| Formula | Symmetry | Method | Theoretical band gap [eV] |
|---|---|---|---|
| ZnPd4Ti4 | I4/mmm, no. 139 | r²SCAN | 0.00 |